First-principles data

rev-vdW-DF2 run on rhombohedral Ba2LaTaO6 (barium lanthanum tantalum oxide) [No. 148], Ca at the Ba position, site fraction 1/8 finished: calculated widest band gap in the vicinity of the Fermi level = 3.771 eV, calculated energy separation between the highest filled and lowest empty states = 3.771 eV
HSE06 hybrid DFT run on hexagonal La4NS3Cl3 [No. 186] finished: calculated widest band gap in the vicinity of the Fermi level = 4.044 eV, calculated energy separation between the highest filled and lowest empty states = 4.044 eV
r2SCAN meta-GGA run on Pb4Cd3SeTe6 [P-1], Na substituting for Cd (site 2 of 2), 1 in 6 finished: calculated widest band gap in the vicinity of the Fermi level = 0.594 eV, calculated energy separation between the highest filled and lowest empty states = 0.000 eV
HSE06 hybrid DFT run on trigonal InGaF6 (indium gallium fluoride) [No. 163], neutral antisite Ga on the In sublattice, 48 atoms/cell finished: calculated widest band gap in the vicinity of the Fermi level = 6.891 eV, calculated energy separation between the highest filled and lowest empty states = 6.891 eV
DSH run on ilmenite-type LiNbO3 [R-3], K substituting for Li, 1 in 8 finished: calculated widest band gap in the vicinity of the Fermi level = 6.764 eV, calculated energy separation between the highest filled and lowest empty states = 6.764 eV [lab value: undoped LiNbO3 (trigonal, R3c): band gap = 4.2 eV (single crystal)]
HSE12s run on stannite Cu2HgGeS4, Pb at the Ge position, site fraction 1/4 finished: calculated widest band gap in the vicinity of the Fermi level = 0.808 eV, calculated energy separation between the highest filled and lowest empty states = 0.808 eV [lab value: undoped Cu2HgGeS4 (high-temperature orthorhombic, Pmn21): band gap = 1.6 eV]
LC-ωPBE run on tetragonal Y6ZnGeN8 [No. 111], neutral N vacancy (next to 1 Ge), 32 atoms/cell (remark: doubtful) finished: calculated widest band gap in the vicinity of the Fermi level = 4.987 eV
MS1 run on rhombohedral MgCd3Zn2O6 (magnesium cadmium zinc oxide) [No. 146], neutral O vacancy (site 4 of 4), 24 atoms/cell finished: calculated widest band gap in the vicinity of the Fermi level = 1.038 eV, calculated energy separation between the highest filled and lowest empty states = 1.038 eV